First-principles data

Ti$_{2}$Pt$_{2}$Ni$_{2}$InAl (space group P-4m2), +0.5% uniaxial strain along [001] by DFT-r2SCAN → theoretical energy gap 0.0 eV
Rb$_{4}$MgP$_{2}$ (space group R-3m) by PET-MAD-S 1.6 (machine-learned potential) → arithmetic mean of the Voigt and Reuss shear moduli 5.70 GPa, Young's modulus E in the Hill approximation 15.10 GPa, C$_{11}$ 22.97 GPa, C$_{12}$ 10.15 GPa, C$_{13}$ 7.80 GPa, C$_{33}$ 32.41 GPa
Ba$_{4}$SbTe$_{2}$I (space group I4/mmm) by DFT-r2SCAN → atomic volume 45 Å^3/atom
Cd$_{2}$Si$_{2}$PSb$_{3}$ (space group C2) by r²SCAN+SOC → atomic volume 28 Å^3/atom
Ga$_{2}$NP (space group P-4m2) by DFT-r2SCAN → lowest optical-branch frequency at the BZ center (negative for an imaginary mode) 92.65 1/cm
HgMg$_{3}$STe$_{3}$ (space group C2), on the lattice of HgMn3STe3 by M06-2X → theoretical energy gap 4.0 eV
MnCu$_{2}$Al (space group Fm-3m), on the lattice of MnNi2Al by DFT-HSE06 (remark: without LO-TO splitting) → ω$_{max}$(Γ) 301 1/cm
BaSnTe$_{2}$ (space group R-3m) by PET-MAD-S 1.6 (machine-learned potential) → heat of formation -1.1 eV/atom